Simulation summary

At the DD-RSH-CAM level, As on Sn's site in Zn2SnO4 [P4122] shows a distance from the As atom to its nearest neighbour, O (charge +1) of 1.81 Å, a displacement of the As atom from the lattice site (charge +1) of 0.04 Å, a distance from the As atom to its nearest neighbour, O (charge -1) of 1.79 Å and a displacement of the As atom from the lattice site (charge -1) of 0.22 Å.
According to DFT (r2SCAN), interstitial bromine in orthorhombic molybdenum mononitride [Pnma, no. 62] (ground-state site, kick-out geometry with Br on the N site, Br neighbors: 6 Mo and 8 N, matrix N shifted off-lattice, Br source: HBr, by-product: H2) (remark: not checked against measurements; the defect's cell may have distorted, which slightly raises its energy; the small cell strains the interstitial, raising its energy) has a solution energy (without zero-point energy) of 8.48 eV and a solution energy (with zero-point energy) of 8.50 eV.